Crystal  Space group  Case  measured  Functional  E_vac − EF [eV]
NdMgPt  P-62m  (11-20) surface, ending in Mg over 2 Nd  -  r2SCAN  2.91
Mn3Co4Al  I4/mmm  (101) surface, ending in Co over Al  -  r2SCAN  4.39
lambda-MoFe2(0001) slab  -  terminated by 3 Fe, with Mo beneath  -  r2SCAN  4.47
Sc3RuC4(001) slab  No. 12  Sc-terminated, with Sc, 2 C and Ru beneath  -  r2SCAN  2.98
UCu2Si2(101) slab  No. 139  terminated by a half-occupied layer of U, with Cu beneath  -  r2SCAN  3.09
CaLaBi6  P4/mmm  (112) surface, ending in CaLaBi6 over CaLaBi6  -  r2SCAN+rVV10  3.95
YRu2Ge2(001) slab  No. 139  terminated by a half-occupied layer of Y, with Ge beneath  -  r2SCAN  2.61
Zr6FeTe2  P-62m  (11-20) surface, ending in Zr over 2 Zr  -  r2SCAN  3.46
CrFe3Al2  Cmmm  (001) surface, ending in 3 Fe over Cr2Al  -  r2SCAN  3.92
tetragonal rutile VO2(101) slab  -  O-terminated, with V beneath  VO2 (P21/c): work function = 4.81 eV  r2SCAN  5.18
Zr8C5N3(10-11) slab  No. 166  terminated by a half-occupied layer of Zr, with C3N beneath  -  r2SCAN  3.08
SmAuAl(001) slab  No. 62  Sm-terminated, with Au beneath  -  r2SCAN  3.16